Computed values

* (101) Fe5Co3Pd2 surface [P4/mmm], 8.1 Å thick film: r²SCAN density of states within about 0.2 eV of the Fermi level 0.471 states/eV per atom, spin polarisation near the Fermi level -44.80 %